DFT results

Crystal	Symmetry	Case	Method	Remark	¹⁷⁷Hf Fermi contact hyperfine interaction [MHz]	Dipolar ¹⁷⁷Hf hyperfine coupling constant T (A∥ = a_iso + 2T) [MHz]
HfO2	Pca21	Lu on Hf's site, charge 0, spin 1/2, about C1 symmetry, nucleus: Hf with 7 O at 2.03 to 2.21 Å, 2.18 Å from the atom with the most spin	r2SCAN on HSE06 geometries	a lower, rearranged state exists; the defect's images may have set the spin's place; the electron may be partly the host's own; the isotropic part lacks core polarization	-21.1	0.59